Computed values

When Li₃FeSiO₅ [#1] is calculated with PBE+U, the density is 3.67 g/cm³.